DFT results

| Compound | Symmetry | System | Method | E_vac − E_VBM [eV] |
|---|---|---|---|---|
| anti-CdCl2-type Cs2O | R-3m | (11-20) surface, 8.2 Å film | SCAN | 2.02 |